crystal & symmetry & system & functional & remark & result \\
\hline
AlCo & Pm-3m & freestanding 2.4 nm thick membrane with (110) surface orientation, made, 12 ML thick & PBEsol & - & relaxed interlayer distance between layers 1 and 2 from the top 2.012 angstrom; relaxed interlayer distance between layers 2 and 3 from the top 1.991 angstrom; relaxed interlayer distance between layers 3 and 4 from the top 1.996 angstrom \\
AlNi & Pm-3m & freestanding 0.4 nm thick membrane with (110) surface orientation, made, 2 ML thick & r2SCAN & - & relaxed interlayer distance between layers 1 and 2 from the top 1.990 angstrom \\
Rh & Fm-3m & freestanding 1.76 nm thick membrane with (111) surface orientation, made, 8 atomic layers thick, top surface covered by an ordered nitrogen overlayer at 8 atoms nm⁻² & r2SCAN & magnetic here, unlike the bulk, perhaps spuriously; the adsorbed layer is unstable against desorbing as molecules & relaxed interlayer distance between layers 1 and 2 from the top 2.279 angstrom; relaxed interlayer distance between layers 2 and 3 from the top 2.180 angstrom; relaxed interlayer distance between layers 3 and 4 from the top 2.198 angstrom \\
Co & Fm-3m & freestanding 0.69 nm thick membrane with (100) surface orientation, made, 4 ML thick & PBEsol & - & relaxed interlayer distance between layers 1 and 2 from the top 1.655 angstrom; relaxed interlayer distance between layers 2 and 3 from the top 1.772 angstrom; relaxed interlayer distance between layers 3 and 4 from the top 1.655 angstrom \\
Ru & P63/mmc & freestanding 1.07 nm thick membrane with (0001) surface orientation, made, 5 atomic layers thick, top surface covered by an ordered chlorine overlayer at 7.9 atoms nm⁻² & r2SCAN & - & relaxed interlayer distance between layers 1 and 2 from the top 2.056 angstrom; relaxed interlayer distance between layers 2 and 3 from the top 2.158 angstrom; relaxed interlayer distance between layers 3 and 4 from the top 2.148 angstrom \\
W & Im-3m & freestanding 0.67 nm thick membrane with (110) surface orientation, made, 3 atomic layers thick, top surface covered by an ordered fluorine overlayer at 7 atoms nm⁻² & r2SCAN & - & relaxed interlayer distance between layers 1 and 2 from the top 2.191 angstrom; relaxed interlayer distance between layers 2 and 3 from the top 2.179 angstrom \\
Ir & Fm-3m & freestanding 0.77 nm thick membrane with (100) surface orientation, made, 4 atomic layers thick, top surface covered by an ordered fluorine overlayer at 6.7 atoms nm⁻² & r2SCAN & - & relaxed interlayer distance between layers 1 and 2 from the top 1.870 angstrom; relaxed interlayer distance between layers 2 and 3 from the top 1.955 angstrom; relaxed interlayer distance between layers 3 and 4 from the top 1.824 angstrom \\
Al2Cu & I4/mcm & freestanding 1.7 nm thick membrane with (100) surface orientation, made, 17-atomic-layer slab with two Al-terminated surfaces, each cleaved 1.09 Å above the underlying Al layer & r2SCAN & - & relaxed interlayer distance between layers 1 and 2 from the top 0.814 angstrom; relaxed interlayer distance between layers 2 and 3 from the top 1.204 angstrom; relaxed interlayer distance between layers 3 and 4 from the top 0.814 angstrom \\
Mo & Im-3m & freestanding 1.12 nm thick membrane with (110) surface orientation, made, 5 atomic layers thick, top surface covered by an ordered nitrogen overlayer at 7.1 atoms nm⁻² & r2SCAN & - & relaxed interlayer distance between layers 1 and 2 from the top 2.228 angstrom; relaxed interlayer distance between layers 2 and 3 from the top 2.242 angstrom; relaxed interlayer distance between layers 3 and 4 from the top 2.242 angstrom \\
CoSi & P213 & freestanding 0.44 nm thick membrane with (100) surface orientation, made, thickness 8 atomic layers, two mixed Co/Si surfaces, each cut 0.87 Å above the underlying Co/Si layer & r2SCAN & the relaxation wasn't fully converged; magnetic here, unlike the bulk, perhaps spuriously & signed vertical separation of layers 1 and 2 from the top after relaxation (negative: layers swapped) -0.033 angstrom; relaxed interlayer distance between layers 2 and 3 from the top 0.637 angstrom; relaxed interlayer distance between layers 3 and 4 from the top 0.147 angstrom \\
NiSi & Pnma & freestanding 0.77 nm thick membrane with (100) surface orientation, made, atomic layers: 12, termination: Si on Ni (both surfaces), as-cut outer layer spacing: 0.87 Å, adsorbate: Cl (ordered, top surface), coverage: 5.4 atoms/nm² & r2SCAN & - & relaxed interlayer distance between layers 1 and 2 from the top 0.738 angstrom; relaxed interlayer distance between layers 2 and 3 from the top 0.139 angstrom; relaxed interlayer distance between layers 3 and 4 from the top 0.795 angstrom \\
AlPt & P213 & freestanding 1.22 nm thick membrane with (100) surface orientation, made, thickness 10 atomic layers, two mixed Al/Pt surfaces, each cut 0.92 Å above the underlying Al/Pt layer & r2SCAN & - & relaxed interlayer distance between layers 1 and 2 from the top 0.728 angstrom; relaxed interlayer distance between layers 2 and 3 from the top 1.623 angstrom; relaxed interlayer distance between layers 3 and 4 from the top 0.852 angstrom \\
AlRu & Pm-3m & freestanding 1.9 nm thick membrane with (110) surface orientation, made, 9 atomic layers thick, top surface covered by an ordered fluorine overlayer at 7.9 atoms nm⁻² & r2SCAN & - & relaxed interlayer distance between layers 1 and 2 from the top 2.076 angstrom; relaxed interlayer distance between layers 2 and 3 from the top 2.099 angstrom; relaxed interlayer distance between layers 3 and 4 from the top 2.117 angstrom \\
Al3Sc & Pm-3m & free-standing 0.72 nm thick (110) film, 5 atomic layers, both faces Al-terminated & r2SCAN & - & relaxed interlayer distance between layers 1 and 2 from the top 1.318 angstrom; relaxed interlayer distance between layers 2 and 3 from the top 1.513 angstrom; relaxed interlayer distance between layers 3 and 4 from the top 1.513 angstrom \\
Si2W & I4/mmm & freestanding 0.68 nm thick membrane with (110) surface orientation, made, 3 atomic layers thick, top surface covered by an ordered nitrogen overlayer at 5.6 atoms nm⁻² & r2SCAN & - & relaxed interlayer distance between layers 1 and 2 from the top 2.330 angstrom; relaxed interlayer distance between layers 2 and 3 from the top 2.261 angstrom \\
CoSi2 & Fm-3m & freestanding 0.38 nm thick membrane with (110) surface orientation, made, 2 ML thick & r2SCAN & - & relaxed interlayer distance between layers 1 and 2 from the top 1.811 angstrom \\
MoSi2 & I4/mmm & freestanding 0.68 nm thick membrane with (110) surface orientation, made, 3 atomic layers thick, top surface covered by an ordered chlorine overlayer at 5.6 atoms nm⁻² & r2SCAN & - & relaxed interlayer distance between layers 1 and 2 from the top 2.244 angstrom; relaxed interlayer distance between layers 2 and 3 from the top 2.230 angstrom \\
TiSi2 & Fddd & free-standing 1.07 nm thick (001) film, with a the shortest axis and c the longest, 5 atomic layers, with 5.1 H atoms/nm² adsorbed in an ordered layer on the top face & r2SCAN & - & relaxed interlayer distance between layers 1 and 2 from the top 2.133 angstrom; relaxed interlayer distance between layers 2 and 3 from the top 2.137 angstrom; relaxed interlayer distance between layers 3 and 4 from the top 2.145 angstrom \\
AlIr & Pm-3m & freestanding 0.85 nm thick membrane with (110) surface orientation, made, 4 ML thick & r2SCAN & - & relaxed interlayer distance between layers 1 and 2 from the top 2.126 angstrom; relaxed interlayer distance between layers 2 and 3 from the top 2.099 angstrom; relaxed interlayer distance between layers 3 and 4 from the top 2.126 angstrom \\
RuSi & Pm-3m & freestanding 0.44 nm thick membrane with (100) surface orientation, made, 3 atomic planes thick, silicon outermost on each side & r2SCAN & - & relaxed interlayer distance between layers 1 and 2 from the top 1.453 angstrom; relaxed interlayer distance between layers 2 and 3 from the top 1.453 angstrom \\
RhAl & Pm-3m & free-standing 0.74 nm thick (100) film, 5 atomic layers, both faces Al-terminated & r2SCAN & magnetic here, unlike the bulk, perhaps spuriously & relaxed interlayer distance between layers 1 and 2 from the top 1.412 angstrom; relaxed interlayer distance between layers 2 and 3 from the top 1.579 angstrom; relaxed interlayer distance between layers 3 and 4 from the top 1.579 angstrom \\